{"formula": "BiTl5Te4", "case": "film, in (110) orientation,, thickness ≈ 9 Å, indices referred to the ordered cell, Ag substituted for the outermost Tl", "xc": "GGA-PBEsol", "mean distance to the nearest neighbour [Å]": 2.942, "height between the outermost atoms [Å]": 7.928, "distance from a replaced site to the nearest atom of the rest of the film [Å]": 2.750}
{"formula": "AgKF6 (11-20) surface", "sg": "R-3m, #166", "case": "3.8 Å thick film", "xc": "HSE", "ionization potential [eV]": 11.24}
{"formula": "orthorhombic BeSiN2", "sg": "Pna21", "case": "Cr substituting for Si, 1 in 8", "xc": "HSE", "calculated widest gap near the Fermi level [eV]": 3.659, "calculated gap between filled and empty levels [eV]": 3.659, "net spin moment of the cell [μB]": 2, "largest spin moment on one atom [μB]": 1.750}
{"formula": "BZrN2Cl", "sg": "I-4m2", "case": "(100) surface, 7.8 Å film", "xc": "LDA", "remark": "doubtful: it includes the strain energy of another functional's geometry", "surface energy [J/m²]": 0.86}
{"formula": "wolframite-type magnesium molybdate", "case": "Re replacing Mg, 1 out of 4", "xc": "LDA", "net spin moment of the cell [μB]": 1.069, "largest spin moment on one atom [μB]": 0.779}
{"formula": "ZnCd3S3Se (010) surface", "sg": "Cm, #8", "case": "4.1 Å thick film", "xc": "r2SCAN+D3(BJ)", "remark": "doubtful: it includes the strain energy of another functional's geometry", "surface energy [J/m²]": 0.44}
{"formula": "TaCsAsPO8", "sg": "Cm, #8", "xc": "LDA", "remark": "doubtful", "hole mass (harmonic mean over directions) [m_e]": 4.261}
{"formula": "V2NbTa2C5", "sg": "R-3m", "case": "neutral Nb-on-V antisite, 40-atom cell", "xc": "HSE", "remark": "doubtful: the cells may differ in a second way, such as a distortion that only some of them made, so their differences needn't come from the stated change", "density of states within about 0.4 eV of the Fermi level [states/eV per atom]": 0.300}